Simulation summary

At the PET-OMat-S (machine-learned potential) level, TaZrSi2 in P4/mmm shows a Voigt–Reuss–Hill shear modulus of 53.10 GPa, a modulus of elasticity (Hill average) of 140.8 GPa, a single-crystal elastic constant C11 of 200.1 GPa, a single-crystal elastic constant C12 of 159.2 GPa, a single-crystal elastic constant C13 of 40.17 GPa and a single-crystal elastic constant C33 of 332.7 GPa.
According to DFT (PBE), SnPb4Se3Te2 in Cm has a formation energy per atom of -0.47 eV per atom.
According to DFT (PBEsol), Ag2Ga2SeS3 in P1 (P1 order with 50% unlike pairs) has a formation energy per atom of -0.35 eV per atom.
According to rev-vdW-DF2, ordered In0.25Ga0.75As0.5Sb0.5 in R3m (remark: doubtful) has a near-Fermi-level density of states (DOS, window half-width ≈ 0.2 eV) of 0.039 states/eV per atom.